SrCu2SiS3Se (space group P1), +1.6% biaxial strain in the (001) plane, other dimensions held by M08-HX -> calculated VBM–CBM gap 4.93 eV
ordered Cd$_{0.25}$Hg$_{0.5}$Mg$_{0.25}$Te (space group I$\bar{4}$, no. 82) by CAM-B3LYP -> average volume per atom 35.0 Å³/atom
Ga$_3$BiSeTe$_5$ (space group Cm, no. 8) by r2SCAN+rVV10 (remark: without LO-TO splitting) -> highest Γ-point phonon frequency 239 cm⁻¹
Mo$_3$Si$_4$C$_7$ (space group R3m, no. 160) by DFT-HSE06 -> ΔH$_f$ 0.18 eV per atom
NiWF$_6$ (space group R$\bar{3}$, no. 148) by DFT-r2SCAN (remark: without LO-TO splitting) -> highest Γ-point phonon frequency 606 cm⁻¹
AlB$_3$N$_3$Sb (space group R3m, no. 160), in the AlB$_3$N$_3$As lattice by DFT-HSE06 -> calculated VBM–CBM gap 0.00 eV
Rb2AgInCl6 (space group Fm-3m), on the lattice of Rb2AgGaCl6 by DFT-PBEsol -> calculated E$_g$^dir 0.716 eV
K$_5$AuO$_2$Te (space group P4/mmm, no. 123) by DFT-PBEsol -> lowest optical phonon frequency at Γ (imaginary shown as negative) 59.05 cm⁻¹, relative permittivity ε$_r$ (electronic contribution, averaged over directions) 3.402, directionally averaged lattice thermal conductivity κ$_L$ at 300 K 1.462 W/(m K), basal-plane (⊥ c) lattice thermal conductivity at T = 300 K 1.419 W/(m K), lattice thermal conductivity in the c direction at 300 K 1.549 W/(m K), orientation-averaged phonon thermal conductivity at 300 K for isotopically pure material 1.469 W/(m K)
ordered Ba$_{0.5}$Sr$_{0.5}$AgP (space group P$\bar{3}$m1, no. 164), (0001)-plane biaxial strain: -2.4% by PBEsol+SOC -> elastic strain energy 13.40 meV per atom, average in-plane stress (σ$_{xx}$ + σ$_{yy}$)/2 (tensile > 0) -3.768 GPa
Zr2Mo3N5 (space group P-6m2) by PET-MAD-S 1.6 (machine-learned potential) -> ΔH$_f$ -0.88 eV per atom
Sn$_3$S$_5$Se (space group P31m, no. 157), +1.5% (0001) biaxial strain, out-of-plane dimension fixed by r2SCAN+D3(BJ) -> elastic strain energy 5.264 meV per atom, average in-plane stress (σ$_{xx}$ + σ$_{yy}$)/2 (tensile > 0) 2.301 GPa
SrCo2Ga2 (space group I4/mmm) by DFT-PBEsol -> elastic stiffness coefficient c$_{33}$ 84.22 GPa, elastic stiffness coefficient c$_{44}$ 37.50 GPa, Voigt-Reuss-Hill Poisson ratio ν$_{VRH}$ 0.274, v$_L$ (polycrystal) 4.309 km/s, transverse acoustic velocity v$_T$ in polycrystalline form 2.406 km/s, Debye temperature from elastic constants 308.1 K